Calculated properties

Formula	Symmetry	Case	Functional	Formation energy from the elements [eV/atom]
In<sub>2</sub>Ge<sub>3</sub>Sb<sub>2</sub>	Pm, No. 6	NM calculation	r2SCAN+rVV10	-0.05
Lu<sub>2</sub>Zn<sub>2</sub>O<sub>5</sub>	Pnma, No. 62	-	DFT (r2SCAN)	-2.76
Nb<sub>2</sub>Cr<sub>4</sub>C<sub>3</sub>	P4/nmm, No. 129	-	DFT (r2SCAN)	-0.23
MgW<sub>9</sub>O<sub>24</sub>	R3, No. 146	-	r2SCAN+U	-2.13
InZrSbO<sub>6</sub>	Pnc2, No. 30	-	r2SCAN+rVV10	-2.43
BiNbReO<sub>6</sub>	P2<sub>1</sub>, No. 4	-	hybrid DFT (HSE06)	-1.82
FeP<sub>3</sub>N<sub>6</sub>	P4<sub>3</sub>2<sub>1</sub>2, No. 96	-	r2SCAN+rVV10	-0.40
AuTaSbS<sub>5</sub>	P-1, No. 2	-	r2SCAN+rVV10	-0.51